First-principles data

r2SCAN+rVV10, from the optical spectrum predicts that BaMgGeBi (space group I4/mmm, #139) has a plasma frequency of the Drude term of 4.74 eV. r2SCAN, from the optical spectrum predicts that CaPd<sub>5</sub> (space group P6/mmm, #191) has a plasma frequency of the Drude term of 4.97 eV. r2SCAN+rVV10, from the optical spectrum gives PdTl2 (space group I4/mcm) a plasma frequency of the Drude term of 5.27 eV. r2SCAN, from the optical spectrum gives Y5PdTe4 (space group R-3m) a plasma frequency of the Drude term of 2.74 eV. r2SCAN+rVV10, from the optical spectrum gives Ba<sub>2</sub>SnBi<sub>2</sub> (space group Immm, #71) a plasma frequency of the Drude term of 3.17 eV. r2SCAN+rVV10, from the optical spectrum predicts that ScTi<sub>2</sub>B<sub>2</sub>O<sub>2</sub> (space group R-3m, #166) has a plasma frequency of the Drude term of 4.60 eV. r2SCAN, from the optical spectrum gives Zr<sub>2</sub>Ir (space group I4/mcm, #140) (wavelength: 633, thickness: 10) a plasma frequency of the Drude term of 3.78 eV. r2SCAN, from the optical spectrum predicts that Ra<sub>5</sub>Ba (space group Cmmm, #65) (wavelength: 633, thickness: 10) has a plasma frequency of the Drude term of 2.68 eV. PBEsol, from the optical spectrum predicts that PtCu<sub>4</sub>Zn<sub>2</sub> (space group Immm, #71) (wavelength: 800, thickness: 10) has a plasma frequency of the Drude term of 7.40 eV. PBEsol, from the optical spectrum gives Sc<sub>3</sub>Cd<sub>3</sub>CN (space group P3m1, #156) (wavelength: 633, thickness: 10) a plasma frequency of the Drude term of 4.07 eV. PBEsol, from the optical spectrum predicts that CaY<sub>3</sub>Pd<sub>4</sub> (space group Im-3m, #229) (wavelength: 633, thickness: 10) has a plasma frequency of the Drude term of 5.88 eV. r2SCAN, from the optical spectrum predicts that MgPdCd (space group Pnma, #62) has a plasma frequency of the Drude term of 6.03 eV. r2SCAN, from the optical spectrum predicts that NiAlSi (space group Pnma) has a plasma frequency of the Drude term of 5.36 eV. r2SCAN, from the optical spectrum predicts that Sr<sub>3</sub>SnN (space group Pm-3m, #221) has a plasma frequency of the Drude term of 2.51 eV. r2SCAN+rVV10, from the optical spectrum gives Cu<sub>2</sub>Au<sub>2</sub>Sn<sub>5</sub> (space group R3m, #160) a plasma frequency of the Drude term of 7.67 eV. r2SCAN, from the optical spectrum gives Zr3In (space group Pm-3m) a plasma frequency of the Drude term of 3.75 eV. PBEsol, from the optical spectrum predicts that SrCaInN (space group Cmcm, #63) (wavelength: 1064, thickness: 10) has a plasma frequency of the Drude term of 2.60 eV. r2SCAN, from the optical spectrum gives AuSb6 (space group R-3) a plasma frequency of the Drude term of 8.52 eV. r2SCAN+rVV10, from the optical spectrum gives ZrSiSb (space group P4/nmm, #129) a plasma frequency of the Drude term of 4.36 eV. r2SCAN, from the optical spectrum predicts that ScAl<sub>2</sub> (space group P6<sub>3</sub>/mmc, #194) (wavelength: 231, thickness: 10) has a plasma frequency of the Drude term of 4.06 eV. r2SCAN, from the optical spectrum gives D022 tantalum trialuminide a plasma frequency of the Drude term of 1.98 eV. PBEsol, from the optical spectrum predicts that Lu<sub>2</sub>InC (space group P6<sub>3</sub>/mmc, #194) (wavelength: 633, thickness: 10) has a plasma frequency of the Drude term of 3.57 eV. r2SCAN+rVV10, from the optical spectrum gives YOs<sub>2</sub>Si<sub>2</sub> (space group I4/mmm, #139) a plasma frequency of the Drude term of 4.84 eV. r2SCAN, from the optical spectrum predicts that Mg2PdCd (space group Fm-3m) has a plasma frequency of the Drude term of 8.05 eV.